Computed values

H_i in amorphous InGaZnO4 with a low mass density of 5.24 g/cm³, per-site values, averaged; DD-PBE0 (remark: a learned potential made the glass; not checked against measurements; some of its traps are shallow in r2SCAN, and may ionise in a larger cell); transition level below conduction band (+1/-1) 0.04 eV; transition level below conduction band (+1/-1, after any downhill hop at each charge) 0.04 eV